compound, symmetry, method, result
Na3Mg2PCl4, R-3m, r²SCAN+rVV10, crystal density 2.14 g/cc; formation energy with respect to competing phases 16 meV/atom; atomization energy per atom 3.39 eV per atom
Y2Cu2GaGe, "P-6m2, hexagonal", r²SCAN, crystal density 6.48 g/cc; formation energy with respect to competing phases 34 meV/atom; atomization energy per atom 4.43 eV per atom; density of states at the Fermi energy 0.57 per eV per atom